DFT results

Compound & Symmetry & System & Theory & Remark & Density of states within about 0.4 eV of the Fermi level [states/eV per atom] \\
\hline
alpha-SnO & P4/nmm & N substituting for O, 1 in 16 & r²SCAN & - & 0.083 \\
InLa$_2$Ni$_2$ & P4/mbm, No. 127 & neutral indium monovacancy, 30 atoms/cell & GGA-PBEsol & - & 0.722 \\
Ge$_{10}$SiSn & Pm, No. 6 & - & DFT-LDA & - & 0.059 \\
Al$_3$Zr & C2/m, No. 12 & tungsten substitutional on zirconium, 1 of 8 replaced & LAK & - & 0.275 \\
AgAu$_2$Pt$_3$ & C2, No. 5 & lithium substitutional on platinum (site 2 of 3), doped with 8.33% lithium & r²SCAN & - & 0.653 \\
GeSi$_3$TaTi$_3$ & Pmm2, No. 25 & zirconium substitutional on titanium (site 2 of 3), -1.2% biaxial strain in the (001) plane (indexed on the ordered cell), 8.33% Zr doping & DFT-LDA & - & 0.574 \\
CHf$_2$N & P$\bar{1}$, No. 2 & tantalum substitutional on hafnium (next to 2 C and 4 N), 1 of 16 replaced & r²SCAN & - & 0.222 \\
Ti2TaVSi4 & Pmm2 & neutral Ta vacancy, 32-atom cell & RPBE & - & 0.620 \\
AlRe$_2$ & I4/mmm, No. 139 & neutral aluminum on the rhenium site, 27 atoms/cell & r²SCAN & - & 0.400 \\
PtSSe$_3$Sn & P3m1, No. 156 & phosphorus substitutional on selenium (site 1 of 3), 1 of 12 replaced & r²SCAN+D3(BJ)-ATM & - & 0.187 \\
CHf$_5$P$_4$ & I4/m, No. 87 & - & DFT-LDA & - & 0.353 \\
MoS$_4$Ta & - & neutral tantalum monovacancy in a sheet, 36 atoms/cell & r²SCAN & - & 0.519 \\
As$_2$NiTe$_2$Zn & Pmn2$_1$, No. 31 & - & GGA-PBE & - & 0.319 \\
MoTe$_8$W$_2$Zr & Pm, No. 6 & - & rVV10 & - & 0.493 \\
NiPd$_5$Te$_6$ & P$\bar{3}$m1, No. 164 & bismuth substitutional on tellurium (site 2 of 3), doped with 16.7% bismuth & GGA-PBEsol & - & 0.556 \\
A15 Nb$_3$Sn & - & - & DFT-LDA & doubtful & 1.098 \\